Calculated properties

At the r²SCAN level, Ru diffusion along the coincidence interface of Rh(111) with N-terminated TiN(111) (matched at 16:13 surface cells, rotated by 13.9°, TiN strained by -0.4% and -0.4%) (remark: this method missed its lab check; an idealized interface) shows a migration energy of the substitutional ruthenium–rhodium vacancy complex along [-101] of 1.98 eV and a migration energy of the substitutional ruthenium–rhodium vacancy complex along [1-21] of 1.98 eV.